[GGA-PBE] Hf3N8Pb3 (#44), C_N (site 4 of 4), substitution level 1/16 (remark: doubtful): net spin moment of the cell = 0.444 μB, largest spin moment on one atom = 0.128 μB
[r2SCAN+D3(BJ)] HfO8Si2Zr (#8), vanadium substitutional on Si (site 2 of 2), dopant: V, 25%: net spin moment of the cell = 1 μB, largest spin moment on one atom = 0.707 μB
[PBEsol+U] Li4H3O3Br (P21/m), Co substituting for Li (site 1 of 3), 6.25% Co: net spin moment of the cell = 2 μB, largest spin moment on one atom = 1.861 μB
[r2SCAN+D3(BJ)-ATM] LaO8Ta2Y (#5), neutral V_Ta (site 1 of 2), calculated in a cell of 24 atoms: net spin moment of the cell = 1 μB, largest spin moment on one atom = 0.299 μB
[GGA-PBEsol] Ge4SeTe3, Sb_Te (site 2 of 2) in a sheet, dopant: Sb, 16.7% (remark: doubtful): net spin moment of the cell = 0.290 μB, largest spin moment on one atom = 0.029 μB
[GGA-PBE] Cd4Hg2S3Se3 (#156), neutral Li_i, calculated in a cell of 36 atoms (remark: doubtful): net spin moment of the cell = 0.384 μB, largest spin moment on one atom = 0.019 μB
[LDA] Si4Sn (#12), Mg_Si (site 4 of 4), substitution level 1/24: net spin moment of the cell = 0.070 μB, largest spin moment on one atom = 0.003 μB
[GGA-PBE] BeCdSeTe (#156), Bi_Se, substitution level 1/9 (remark: doubtful: the moment doesn't fit the electron count, so bands are partly filled on this k-mesh): net spin moment of the cell = 0.750 μB, largest spin moment on one atom = 0.082 μB